Simulation summary

## substrate-free Hf0.5Zr0.5O2 film 5 cation layers thick, cut parallel to the (101) plane of the tetragonal P42/nmc crystal, Miller indices referred to a 3.6 × 3.6 × 5.2 Å cell, alternating Hf and Zr planes, 1 HF adsorbed per 45 Å² cell on each surface
r²SCAN+rVV10 results
remark: not checked against measurements; the bare film is only metastable; sensitive to the arrangement of H
change in ionisation energy from the bare film (from the bulk band edge, mean of both faces): 0.21 eV

## a free-standing (011) film of 8 cation layers cut from polar orthorhombic (Pca21) HfO2, polar axis c, with 2 × (F⁻ added on the positive face and O replaced by F on the negative face) per 37 Å² cell
r²SCAN+rVV10 results
remark: not checked against measurements; the bare film is only metastable; it may have no barrier to the lower form; only metastable
change in ionisation energy from the bare film (from the bulk band edge, mean of both faces): -0.23 eV

## a free-standing (112) film of 8 cation layers cut from tetragonal (P42/nmc) ZrO2, indexed on a 3.6 × 3.6 × 5.2 Å cell, with 1 HCl taken up on each face per 37 Å² cell
r²SCAN+rVV10 results
remark: not checked against measurements; the bare film is only metastable; it may have no barrier to the lower form; sensitive to the arrangement of H; only metastable
change in ionisation energy from the bare film (from the bulk band edge, mean of both faces): 1.65 eV